Simulation summary

Formula	Case	Functional	Remark	Surface stress along the cell's 5.08 Å edge (positive if tensile) [N/m]	Surface stress perpendicular to the cell's 5.08 Å edge (positive if tensile) [N/m]	Magnitude of the shear surface stress along the cell's 5.08 Å edge [N/m]
freestanding ZrO2 membrane with (110) faces and 6 cation layers, derived from the tetragonal P42/nmc polymorph	O exchanged for NH on both surfaces at 2 per 26 Å² each, indexed to lattice parameters 3.6, 3.6 and 5.2 Å	r²SCAN+rVV10	not checked against measurements; it may have no barrier to the lower form; only metastable	-0.48	1.67	0.04